Computed values

Task: estimate the HSE06-D3//r2SCAN+rVV10 result for NH3 on non-hydrogen-terminated diamond(100)(2×1) with symmetric dimer rows (coverage 0.99 per nm², intact) (remark: the same calculation in r2SCAN+rVV10 missed its lab check).
Answer: energy of adsorption, negative when adsorption is favorable -0.94 eV

Q: What does GGA-PBEsol give for Gd-substituted polar orthorhombic ZrO2 with Gd on 12.5% of cation sites and 3.12% of the O sites vacant to compensate it ((111) film at 0% biaxial strain, one quasi-random Zr28Gd4O62 cell, single domain, axis 1 the long one and 3 along the polarization as counted from fluorite) (remark: not checked against measurements; a more distorted form of the stress-free polar phase is lower; functionals disagree widely)?
A: The piezoelectric coefficient e33 is -0.91 C/m².

Q: What does r2SCAN meta-GGA give for interstitial O in non-crystalline In-Ga oxide of metal ratio In:Ga = 1:2 (at a site where it rests at charge 0 as a peroxide ion, with O bonded to Ga at 1.95 Å, In at 2.18 Å, and O bonded to In at 2.14 Å, In at 2.15 Å, Fermi level at the conduction band minimum, against ½O2) (remark: a learned potential made the glass; not checked against measurements, and a related check on crystals missed; one site in one model; includes a lasting rearrangement of the glass)?
A: The charged-state formation energy (q = -2) is -1.18 eV.

Task: estimate the r2SCAN+rVV10 on rescaled rev-vdW-DF2 geometries result for Al in place of one Ni atom 0.2 Å below the Al/Ni-terminated NiAl(110) surface (remark: the same calculation in rev-vdW-DF2 missed its lab check on pure metals).
Answer: energy to replace one nickel atom with aluminum, using solid aluminum and ferromagnetic solid nickel as reservoirs 0.39 eV and ΔE_seg (this site minus the equivalent site at 4.2 Å depth) -1.30 eV

Q: What does HSE06 hybrid DFT give for an interstitial Fe atom in alpha-quartz SiO2 (charge +2, spin 2, about C1 symmetry, nucleus: O with 2 Si at 1.64 to 1.68 Å and 1 Fe at 2.31 Å, 2.31 Å from the atom with the most spin) (remark: the sign means little, as η is near 1)?
A: The ¹⁷O quadrupolar coupling constant CQ is 4.77 MHz and the EFG asymmetry (Vxx − Vyy)/Vzz is 0.98.

Q: What does ωB97X-D3(BJ) give for the product complex for the gas-phase ligand-exchange reaction WCl5 + SiH(CH3)3 → WHCl4 + SiCl(CH3)3 (doublet)?
A: The distance between the W and Cl atoms whose bond is broken in the reaction is 2.67 Å, the W-Cl Mayer bond order (bond broken by the reaction) is 0.35, the distance between the Si and H atoms whose bond is broken in the reaction is 2.78 Å, the Si-H Mayer bond order (bond broken by the reaction) is 0.00, the W–H distance (bond formed in the reaction) is 1.68 Å and the W–H Mayer BO (bond made in the reaction) is 0.91.

Q: What does HSE06 ΔSCF on r2SCAN+rVV10 geometries give for a C atom (in C5HF6O2; bonded to H and 2 C) of reacted hexafluoroacetylacetone (enol) (split into C5HF6O2 (on Hf) and H (on O)) on OH-terminated amorphous HfO2 (6.7 OH nm⁻²) (coverage 0.84 per nm²) (remark: its lab check passed, but had no case like this; one small patch, and a learned potential made the glass; other products may be lower)?
A: The BE(C 1s) relative to E_vac of the surface prior to adsorption (single-line experimental calibration) is 289.39 eV.

Q: What does HSE06 ΔSCF on r2SCAN+rVV10 geometries give for an O atom (in O2; bonded to O, and to Si of the surface) of reacted O3 (split into O (on Si) and O2 (on N and Si)) on bare β-Si3N4(0001) (coverage 0.67 per nm²) (remark: its lab check passed, but had no case like this; the surface is metastable, as it has a lower form; other products may be lower; less sure, as electrons probably drifted into a level that the hole pulls down)?
A: The BE(O 1s) relative to E_vac of the surface prior to adsorption (single-line experimental calibration) is 536.55 eV.

Task: estimate the GGA-PBEsol result for wurtzite GaN with Zn on 8.33% of the cation sites and Ti on 8.33% of the cation sites ((0001) film at 0% biaxial strain, one quasi-random Ga40Zn4Ti4N48 cell, single domain) (remark: the same calculation in r2SCAN+rVV10 missed its lab check).
Answer: d33,f along the film normal 2.57 pm/V

Q: What does B3LYP-D4/C-PCM with no outer waters give for the aqueous species ScF2(H2O)4⁺ (octahedral, singlet)?
A: The Sc–F bond length is 1.914 Å, the shortest Sc–OH2 bond length is 2.187 Å and the longest Sc–O(H2O) bond is 2.240 Å.

Q: What does DFT-LDA give for Lu-doped wurtzite GaN with Lu on 16.7% of cation sites ((0001) film at -2% biaxial strain, one quasi-random Ga40Lu8N48 cell) (remark: not checked against measurements)?
A: The √(C33^D/ρ) is 6.90 km/s.

Task: estimate the r2SCAN + spin-orbit coupling result for CrB-type YGe (Cmcm) (r2SCAN structure, axes c < a < b).
Answer: ρ₀λ product along a (constant mean free path approximation) 70.9 ×10⁻¹⁶ Ω m², ρλ along the b axis at constant λ 34.3 ×10⁻¹⁶ Ω m², resistivity–mean free path product for transport along c, constant-λ approximation 8.37 ×10⁻¹⁶ Ω m² and ρλ (constant λ, from direction-averaged σ) 18.4 ×10⁻¹⁶ Ω m²

Q: What does DFT-LDA give for rutile TiO2 with 1 Ti replaced by Mg and 2 by Ta in a supercell of 16 formula units (lowest arrangement found, stress-free, space group Cm, the ideal rutile cell's axes a ≤ b) (remark: not checked against measurements; the rutile cell can't hold a distortion that may lower it; functionals disagree on how polar it is; undoped rutile TiO2 comes out much too soft; includes local shifts around the defects)?
A: The average Ti polar off-centering along a is 0.009 Å, the average polar displacement of Ti along b is 0.009 Å and the average polar shift of Ti in the c direction is 0.005 Å.

Q: What does B2GP-PLYP-D3(BJ)//ωB97X-D3(BJ) give for electron-impact ion-pair formation from gas-phase CF3CH2CF3 yielding rearranged CF3CH2⁺ and the CF3⁻ anion (parent molecule: 1,1,1,3,3,3-hexafluoropropane) (remark: not checked against measurements)?
A: The thermochemical reaction threshold ΔE(0 K) is 11.39 eV.

Q: What does RPBE//rev-vdW-DF2 give for the reaction CHCHCHCCH* → CHCHCCH* + CH* on Al-terminated θ-CuAl2(001) (remark: not checked against measurements)?
A: The surface reaction energy ΔE, each adsorbate in its own cell is 0.08 eV.

Q: What does HSE06 hybrid DFT give for interstitial H near the interface of amorphous SiO2 on amorphous InGaZnO4 (model 2) (1.5 Å into the amorphous SiO2 from interface 1, bonded to 1 O at charge +1, bonded to 1 O at charge -1, Fermi level at the VBM of amorphous InGaZnO4, against H2 molecules) (remark: one site in one model; its depth differs with its charge; not checked against measurements)?
A: The ΔHf (q = +1) is -3.23 eV.

Q: What does rev-vdW-DF2 give for the reaction Ru(acac)2(CO)* → Ru(acac)(CO)* + acac* on Ru/Si-terminated CsCl-type RuSi(110) (acac: acetylacetonate)?
A: The Ru-O separation at the saddle point for the dissociating bond is 2.54 Å, the imaginary frequency of the transition state (magnitude, rigid slab) is 71 cm-1, the total net Bader charge of the adsorbed species in the TS geometry is -1.44 e and the change in forward activation energy on including zero-point energy is -0.06 eV.

Q: What does rev-vdW-DF2//r2SCAN+rVV10 give for the reaction WCl5 → WCl4* + Cl* at a full inhibitor layer of acetic acid (bound by AcOH → C2H3O2* + ½ H2; 5.6 per nm²) on bare TiN(100) (1.78 nm² cell) (remark: not checked against measurements; a higher saddle may lie on the way; the adsorbed precursor is ionized, so this holds only at about one per cell)?
A: The activation barrier from the adsorbed state is 2.94 eV.

Q: What does r2SCAN meta-GGA give for an H atom (neighbours Zn at 1.59 Å (which has 2 O), In at 2.30 Å (5 O); nearest O at 2.52 and 2.73 Å) at interstitial H (charge -1; as H on metal; nearest metals Zn at 1.6 Å, In at 2.3 Å, In at 2.6 Å, Ga at 3.4 Å and In at 3.6 Å) in amorphous 2:2:1 indium-gallium-zinc oxide (remark: such values missed their lab check, which had only other elements; a learned potential made the glass; usually not the lowest form at this charge)?
A: The nuclear quadrupole coupling constant C_Q of ²H is 0.063 MHz and the electric-field-gradient (EFG) asymmetry η is 0.12.

Q: What does r2SCAN+rVV10 give for an unsupported 12-cation-layer (101) slab cleaved from ferroelectric o-ZrO2 (Pca21) (polar axis c, with 3 H2O taken up on each face and 1 × (H⁺ taken off on the positive face and H⁺ added on the negative face) per 37 Å² cell) (remark: not checked against measurements)?
A: The avg. cation Bader charge, cation layer no. 7 from positive polar face is 2.68 e, the avg. cation Bader charge, cation layer no. 8 from positive polar face is 2.68 e, the avg. cation Bader charge, cation layer no. 9 from positive polar face is 2.68 e, the avg. cation Bader charge, cation layer no. 10 from positive polar face is 2.68 e, the avg. cation Bader charge, cation layer no. 11 from positive polar face is 2.68 e and the avg. cation Bader charge, cation layer no. 12 from positive polar face is 2.68 e.

Task: estimate the r2SCAN meta-GGA result for NiSi (Pnma, no. 62) (MnP-type structure, axes b < a < c, in tension along [011], other stresses relaxed).
Answer: transverse strain ε_[100] under an applied tensile strain of 1% -0.1 %, transverse strain ε_[100] under an applied tensile strain of 2.5% -0.3 %, transverse strain ε_[100] under an applied tensile strain of 5% -0.8 %, transverse strain ε_[100] under an applied tensile strain of 6.2% -1.4 % and transverse strain ε_[100] under an applied tensile strain of 7.5% -2.0 %

Task: estimate the RPBE ΔSCF on r2SCAN+rVV10 geometries result for an O atom (bonded to H, and to Al and 2 Ru of the surface) of intact adsorbed OH on RuAl(110) (clean surface) (coverage 1.00 per nm²) (remark: not checked against measurements).
Answer: work-function-corrected O 1s binding energy shift vs. O with 2 bonded H neighbours in H2O vapour (Φ of the adsorbate-free surface added) -3.20 eV

Q: What does PBE0-D3(BJ) on r2SCAN+rVV10 geometries give for the reaction Si-N + CH3OH → Si-OCH3 + H-N of one molecule with one Si-N bond in hydrogenated silicon nitride glass (SiN:H, H atomic fraction 20%) represented by Si44N62H26 (at one 1.76 Å bond picked as typical, with the attacked Si bonded to 4 N, and the leaving N to 3 Si at angles of 120° and 122° to the bond) (remark: not checked against measurements; the glass is a bond-switching model; other bonds change too; includes a lasting rearrangement of the glass)?
A: The encounter complex energy relative to the infinitely separated molecule and glass is 0.53 eV.

Task: estimate the GGA-PBEsol result for V(In)-mediated B(In) diffusion in zinc-blende InP (F-43m, no. 216) (path: the lowest for long-range travel, charge -3) (remark: the same calculation in r2SCAN missed its lab check).
Answer: migration volume (positive if pressure raises the barrier) 15.6 Å3, dE_m/dε for in-plane biaxial strain, (001) plane (ε > 0 in tension, min. over orientations) -78 meV/%, biaxial strain sensitivity of the activation energy for migration, (001) plane, tension positive, signed maximum over orientations -35 meV/%, minimum strain derivative of the migration barrier over orientations, uniaxial stress along [110] (tensile strain positive) -55 meV/% and (∂Em/∂ε)_max over orientations, uniaxial stress along [110], tension positive 16 meV/%

Q: What does DFT-LDA give for Cd-substituted polar orthorhombic HfO2 with Cd on 9.38% of cation sites and 4.69% of the O sites vacant to compensate it (stress-free, one quasi-random Hf29Cd3O61 cell) (remark: not checked against measurements)?
A: The one third of the trace of the optical dielectric tensor is 5.09.

Task: estimate the r2SCAN meta-GGA result for a Zn atom (bonded to 3 O; to 4 O without the defect; 2.94 Å from the defect) at interstitial H (charge -1; as a hydroxyl; nearest metals In at 2.6 Å, Zn at 2.6 Å, In at 2.7 Å, In at 2.8 Å and Zn at 2.9 Å) in amorphous 10:1:1 indium-gallium-zinc oxide (remark: not checked against measurements; a learned potential made the glass; it may ionize in a larger cell; metals trap two of the electrons, and in HSE06 such forms are almost never as stable as charge +1; without the cell's charged background, about 0.2 eV higher per unit of positive charge; with the core hole its sign may differ).
Answer: initial-state zinc 1s core-electron binding energy minus its mean value in the film without defects 0.56 eV and Zn 1s binding energy shift in the initial-state approximation, relative to the same atom without the defect 0.30 eV

Task: estimate the ωB97M-V/C-PCM//B3LYP-D4 with no outer waters result for the reaction [Ge(OH)4] + HF ⇌ [GeF(OH)3(H2O)] in aqueous solution (remark: not checked against measurements, and ωB97M-V/SMD's mean absolute error on binding constants is 8.1 log units).
Answer: log K at 25 °C 3.0

Task: estimate the GGA-PBEsol result for the Zr vacancy on the Si-terminated (010) surface of CrB-type ZrSi (ideal cut, lowest-energy termination) (remark: not checked against measurements).
Answer: E_f^eff at 300 °C (relative to stoichiometric bulk) 2.14 eV

Task: estimate the rev-vdW-DF2//PBE0-D3(BJ) result for the gas-phase reaction NHCHCHNH → NHCHCNH + H (remark: not checked against measurements).
Answer: ΔH_rxn at 298 K 372.9 kJ/mol

Q: What does ωB97M-V/C-PCM//B3LYP-D4 give for the reaction in which the F⁻ anion splits the Si–O bond of Si(OH)3–OZr(OH)3 (a cluster model of zirconium silicate) in water (3 further explicit waters, etchant at 1 mol/L, associative path) (remark: this method missed its lab check; the metal has fewer neighbors than in many solids, so may react far more easily than its film; the metal may hold too few waters; forms with a further bridge, which can be much lower, were left out)?
A: The free energy of activation ΔG_act (25 °C, max. rise from reactants or any prior minimum) is 73.6 kJ/mol and the log10(k_Eyring/s⁻¹) per bond at 25 °C with 1 mol/L etchant is -0.1.

Q: What does HSE06 on r2SCAN+rVV10 geometries give for Ga-doped layered hexagonal Al0.75Sc0.25N (16.7% of cation sites, layers held flat) (clamped to the wurtzite phase's (0001) plane at -2% biaxial strain, one quasi-random Al28Sc12Ga8N48 cell) (remark: not checked against measurements)?
A: The total energy relative to the wurtzite-structure film is 482.2 meV per formula unit.

Q: What does ωB97M-V//ωB97X-D3(BJ) give for the protolytic elimination of CH3CHCH2 from Ni(CH2CHCH2)2 + N2H4 to form Ni(CH2CHCH2)(NH2NH) in the gas phase (remark: this method missed its lab check on transition metals' reaction enthalpies)?
A: The heat of reaction ΔH at 298 K is 11.5 kJ/mol, the reaction free energy ΔG at 100 °C and 1 bar is 3.2 kJ/mol, the reaction free energy ΔG at 200 °C and 1 bar is 0.9 kJ/mol, the reaction free energy ΔG at 300 °C and 1 bar is -1.3 kJ/mol and the reaction free energy ΔG at 400 °C and 1 bar is -3.6 kJ/mol.